Computed values

Compound & Symmetry & Case & Theory & Remark & Result & experimental value \\
\hline
Ga4PdIr2Ba(11-20) & R-3m, no. 166 & 8.5 Å thick film & SevenNet-l3i5 (machine-learned potential) & - & specific surface energy 0.80 J/m² & - \\
InCu4Pd & F-43m, no. 216 & - & HSE06 & - & mean density of states in a window of roughly ±0.4 eV centred on EF 0.250 states/eV per atom & - \\
PdCo2La6 & - & film with its surfaces parallel to the (11-20) planes, ~14 Å thick ({10-10} of the parent hexagonal lattice) & PBEsol & - & mean density of states in a window of roughly ±0.2 eV centred on EF 1.170 states/eV per atom & - \\
6R-tantalum diselenide & - & Cr substituting for Ta (Cr(Ta)) (site 1 of 2), substitution level 1/8 & optB88-vdW & doubtful: the cells may differ in a second way, such as a distortion that only some of them made, so their differences needn't come from the stated change & mean density of states in a window of roughly ±0.4 eV centred on EF 0.505 states/eV per atom & - \\
FrNa2AsS4 & I-42m & - & HSE06 & - & average electron effective mass 0.86 m₀ & - \\
Ag4HgGe2S7 & Cc & Zn substituting for Ag (site 4 of 4), 1 in 8 & PET-OMat-S (machine-learned potential) & - & substitution energy -0.61 eV & - \\
CoBa2N2 & C2/m, no. 12 & - & HSE06 & doubtful: it includes the strain energy of another functional's geometry & formation energy per atom -0.33 eV atom⁻¹ & - \\
high-pressure uranium(VI) oxide(100) & - & 5.2 Å thick film & HSE06 & - & calculated bandgap energy 4.05 eV & bulk UO3 (phase not stated): band gap = 2.3 eV \\